Computed values

At the rev-vdW-DF2 level, the reaction AlH(Cp)* → Al(Cp)* + H* on Al/Cu-terminated η2-CuAl(001) (axes b < c < a) (remark: this method puts whole depositions too far uphill) shows a reaction energy (each species adsorbed separately) of 0.35 eV.

At the RPBE level, interstitial O at the metastable form of the coincidence interface of IrAl(110) with O-terminated α-quartz SiO2(0001) (area per solute 1.27 nm², supercell with 10:6 surface cells, rotation angle 0°, in-plane strains in SiO₂ of 1.4% and -0.6%) (remark: the same calculation in r2SCAN missed its lab check; an idealized interface, with no sites tried inside the SiO2; the partner has distorted; the clean interface may be only metastable; the conductor would break within itself first; the fracture surfaces are metastable; the bare oxygen-rich face may have a lower form) shows a Rice-Wang change in the work of separation per solute atom (negative if embrittling) (solute on the IrAl fracture surface) of -2.42 eV.